First-principles data

monoclinic FeSi<sub>2</sub>O<sub>6</sub> (space group C2/c), carriers: electrons | HSE06 with spin-orbit coupling where it matters, at 300 K (remark: without spin-orbit coupling) | density-of-states mass of the electrons in HSE06: 25.60 mₑ
tetragonal Cu<sub>10</sub>In<sub>4</sub>Ga<sub>5</sub>AlS<sub>20</sub> (space group I-4), carriers: electrons | HSE06 with spin-orbit coupling where it matters, at 300 K | density-of-states mass of the electrons in HSE06: 0.19 mₑ
RhSCl (space group P63mc), carriers: electrons | HSE06 with spin-orbit coupling where it matters, at 300 K | density-of-states mass of the electrons in HSE06: 3.37 mₑ